Computed values

At the DFT (PBE) level, Cd₂SnMgO₄ (Pmm2) shows a hole effective mass m_h* harmonically averaged over directions of 2.625 m_e.